Calculated properties

Formula, Space group, Case, Functional, Electron affinity [eV]
(010)-oriented AgF2 surface, Pbcn, slab thickness = 5.3 Å, GGA-PBEsol, 7.21
SrZnOTe, P63mc, "(11-20) surface, 4.2 Å film", r²SCAN, 1.94